ordered AgCl0.5I0.5 (I-42d, tetragonal)
functional: DFT (PBEsol)
Debye characteristic temperature from elastic data: 101.0 K